Calculated properties

When KSbF<sub>6</sub> (No. 132) is calculated with PET-OMat-S (machine-learned potential), the volume per atom is 17.9 Å³/atom.
When TiTaSiGe (No. 47) ((001) in-plane biaxial strain of -1.5%) is calculated with PET-OMat-S (machine-learned potential), the volume per atom is 15.9 Å³/atom.